## gaseous InCl2I, name: dichloroiodoindium
ωB97X-D3(BJ) results
r(In-Cl) (center to ligand): 2.292 angstrom
In–I interatomic distance: 2.578 angstrom
chlorine–indium–chlorine angle: 116 degrees
∠Cl–In–I: 122 degrees

## F_O in amorphous In-Ga-Zn-O (In:Ga:Zn = 1:3:6), Fermi level at the conduction band minimum, against ½F2 and ½O2
HISS results
remark: a learned potential made the glass; not checked against measurements
root-mean-square deviation of the formation energy from its site average, charge +1: 0.28 eV